Calculated properties

* Rb2Ga2P2S9 [Pmn21]: r2SCAN+rVV10 band gap pressure coefficient -105 meV/GPa, theoretical bandgap volume deformation potential αV 1.84 eV, theoretical derivative of the smallest direct gap with respect to ln V 1.84 eV, B 17.6 GPa